DFT results

With HSE06, we obtain for a (100) film of SrRhZn (about 9 Å thick (on the ordered crystal's own axes), with Co for the outermost Rh) (remark: doubtful) a DOS within ~0.2 eV of E_F of 0.299 states/eV per atom.

Calculations on ScLiNa2Cl6 in #146 with r²SCAN yield an a of 6.719 Å and a lattice parameter c of 17.67 Å.

Calculations on the (100) surface of Al2BP3 in Imm2 (7.2 Å film) with HSE12s yield a valence band maximum below the vacuum level of 6.1 eV.

Calculations on the (1 0 0) surface plane of TaAs2 in #139 (film thickness 10.2 Å) with PBEsol yield a computed band gap E_g of 0.0 eV.

With HSE06, we obtain for the (10-10) surface plane of AuYSi in #189 (film thickness 6.0 Å) a WF of 3.1 eV.

Calculations on the (10-10) surface plane of Al3RuSc2 in #194 (film thickness 9.1 Å) with r2SCAN+SOC (remark: doubtful: it includes the strain energy of another functional's geometry) yield an E_surf of 1.5 J m-2.

With r2SCAN+rVV10, we obtain for the (1 0 0) surface plane of Co2YGe2 in #129 (film thickness 8.0 Å) a WF of 4.2 eV.

With PBEsol, we obtain for the point defect In_{Si} (site 5 of 5) in Ni3PtSi5 in #156 (1 in every 20 substituted) a substitutional energy of 1.6 eV.